Compound	Space group	Case	Theory	Remark	Result
the gas-phase dissociative ionization e⁻ + BCl2(dmp) → BCl(dmp) + Cl⁺ + 2 e⁻	-	dmp: 3-dimethylaminopropyl	CCSD(T)//ωB97X-D3(BJ)	not checked against measurements	thermochemical reaction threshold ΔE(0 K) 17.97 eV
tellurobismuthite (bismuth telluride)	-	Ge substitutional on Te (Ge(Te)), 6c site, 3 Bi and 2 Te neighbors at an average distance of 3.36 Å	r2SCAN+rVV10 with HSE06 band edges	unreliable, as a larger cell changes the relaxation energy greatly; this method missed its lab check on levels	Franck-Condon shift d_FC for capture of an electron by a center of charge +4 0.12 eV; mean phonon energy ħω for electron capture at q = +4 11 meV
a-Ga-Zn-O (cation ratio Ga:Zn = 1:2)	-	Ga atom (bonded to 4 O; 2.46 Å from the defect) at interstitial H (charge +1; as a hydroxyl; nearest metals Zn at 2.3 Å, Zn at 2.4 Å, Ga at 2.5 Å, Zn at 2.5 Å and Zn at 2.5 Å)	LAK on r2SCAN geometries	such values missed their lab check; a learned potential made the glass	⁷¹Ga QCC (C_Q) -12.4 MHz
added Ni atom in a-Y₂O₃	-	for q = +1, averaged over cells with only the lowest-energy site of each counted	DFT-r2SCAN	this method missed its lab check; a learned potential made the glass	distance from Ni to its nearest neighbor 1.87 angstrom
purple plague	Fm3̄m	vacancy-mediated migration of La, replacing aluminum, with an aluminum-site vacancy as its partner	DFT-r2SCAN	not checked against measurements	impurity–vacancy binding energy (positive if attractive) 1.86 eV
wurtzite aluminum nitride	P6₃mc	Ti–Be defect pair (Ti(Al)–Be(Al)), charge +1, spin 1/2, about Cs symmetry, nucleus: Al with 4 N at 1.87 to 1.90 Å, 1.89 Å from the atom with the most spin, mean of 2 alike	DD-PBE0 on HSE06 geometries	-	²⁷Al nuclear quadrupole coupling constant (NQCC) 4.87 MHz; atomic spin population (Voronoi partitioning) -0.002 electrons
ordered Hf₀.₅Zr₀.₅O₂	Pc	Ta–Sr defect pair (Ta(Hf)–Sr(Hf)), polar orthorhombic, layer-by-layer Hf/Zr ordering on (001), defect charge -2, total spin 1/2, defect point group ≈ C1	DD-PBE0 on HSE06 geometries	-	integrated spin density summed over all Hf sites 0.01 electrons; integrated spin density summed over all O sites 0.23 electrons; integrated spin density summed over all Sr sites 0.00 electrons; integrated spin density summed over all Ta sites 0.67 electrons; integrated spin density summed over all Zr sites 0.08 electrons
B in place of Si at the CSL interface of tetragonal MoSi₂(110) with body-centered cubic Ta(110)	-	most stable site, one solute atom per 1.06 nm², matched at 3:7 surface cells, rotated by 24.7°, Ta strained by 1.4% and -3.1%	DFT-r2SCAN	an idealized interface, with no sites tried inside the Ta	nearest Si neighbor distance of the B solute 1.96 angstrom; nearest Ta neighbor distance of the B solute 2.24 angstrom; nearest Mo neighbor distance of the B solute 2.45 angstrom; Bader charge of the B solute -1.49 e; Voronoi polyhedral volume of the B solute atom 13.1 Å3
isolated slab with 6 metal-atom layers built from bulk P42/nmc ZrO₂ in the (110) orientation	-	2 adsorbed H₂O per face per 26 Å² surface unit cell, indices based on a 3.6 × 3.6 × 5.2 Å unit cell	r2SCAN+rVV10	this method missed its lab check; the bare film is only metastable	integral adsorption energy per H₂O, starting from the uncovered film (negative for exothermic uptake) -1.951 eV
Si3N4 on the polar faces of Al0.25Ga0.75N	-	N dangling bond (backed by two Si) (charge 0; spin moment 1 μB; 3.4 Å into the amorphous Si3N4 from the interface at the N face (000-1) of Al0.25Ga0.75N; nearest its centre are N at 0.0 Å, Si at 1.7 Å and Si at 1.8 Å) in a stack	PBEsol on HSE06 geometries	atoms' shifts narrowly missed their lab check; one small model of the interface	initial-state N 1s core-level shift (CLS) in binding energy due to the defect for a single atom at 2.8 Å from its centre (lower in value of 2 inequivalent sites there) -0.12 eV; initial-state N 1s core-electron binding energy shift (ΔCEBE) induced by the defect on one atom lying 2.8 Å from its centre, the higher in value of 2 classes at that radius 0.07 eV; initial-state Si 2p binding energy shift due to the defect, for a single atom 3.0 Å from the defect centre -0.09 eV; initial-state N 1s binding energy shift due to the defect, for a single atom 3.0 Å from the defect centre -0.11 eV; initial-state Si 2p binding energy shift due to the defect, for a single atom 3.1 Å from the defect centre 0.01 eV; initial-state N 1s binding energy shift due to the defect, for a single atom 3.2 Å from the defect centre -0.07 eV
MgZn3Se4	P-43m	Y on Mg's site, an ordered alloy	DD-RSH-CAM + a hydrogenic model with r2SCAN's band mass	this method missed its lab check	(0/+) level relative to the valence band maximum 3.34 eV; (0/+) level's depth below the conduction band minimum 0.03 eV
Mo substituting for Al near the interface of amorphous Al₂O₃ on single-layer MoS₂	-	5.0 Å into the amorphous Al2O3 from interface 1, at a site bonded to 4 O, Fermi level at the VBM of monolayer MoS2, against bcc Mo and fcc Al	HSE06+D3(BJ)	one site in one model; includes a wider rearrangement of the stack; a hybrid's energy for a metal is a doubtful reference; not checked against measurements	defect formation energy in charge state +2 1.39 eV
reaction CoCl2* + Al* → AlCl* + CoCl* on Al/Co-terminated CoAl(110) precovered with 14.3 Al per nm²	-	slab cell with a surface area of 0.91 nm²	harmonic transition-state theory on rev-vdW-DF2	this method missed its lab check on clean surfaces' barriers; an adsorbed state may be short-lived; it may split as it lands; the barrier may be too low, as DFT didn't follow the whole path; DFT didn't follow the whole path; may be too fast, as any rise to the separated fragments isn't counted	lg(k_f/s⁻¹) at 200 °C, site-normalised, unit coverages 12.2; lg(k_f/s⁻¹) at 300 °C, site-normalised, unit coverages 12.4; lg(k_f/s⁻¹) at 400 °C, site-normalised, unit coverages 12.4
a shorted capacitor of polar (Pca21) Hf0.5Zr0.5O2 (001) between Si-ended CoSi2(001) electrodes	-	8 cation planes thick, ordered alloy, fluorite-type CoSi2 strained to fit the film, abrupt single-domain model, polarization counted from cubic fluorite, with 1/2 O removed and 1/2 F added for each outermost cation at its top interface	r2SCAN+rVV10	not checked against measurements; the electrode is strained by up to 5.1%	shift in the average of the top and bottom electron barriers on switching the polarization from down to up 0.40 eV; excess energy of the P↑ state over the P↓ state -0.19 J/m2; top-electrode voltage needed to cancel the built-in energy bias between the two polarities, to first order 0.16 V
ditungsten nitride	I4₁/amd	Mnᵢ migration	DFT-r2SCAN	-	QTAIM (Bader) net atomic charge of Mn at the saddle point 0.22 e; transition-state manganese magnetic moment 1.23 μ_B; transition-state relaxation volume 17.8 Å3; minimum Mn-N distance at the transition state 2.06 angstrom; minimum Mn-W distance at the transition state 2.13 angstrom
polar Pca2₁ HfO₂ containing Ca on 6.25% of cation sites together with compensating O-site vacancies on 3.12% of O sites	-	epitaxially strained to the (001) plane of the polar phase at -2% biaxial strain, in its own lowest-energy orientation, single Hf₃₀Ca₂O₆₂ SQS	HSE06 on r2SCAN+rVV10 geometries	not checked against measurements	energy difference from the polar Pca2_1 film, E − E_film(Pca2_1) -33.4 meV per formula unit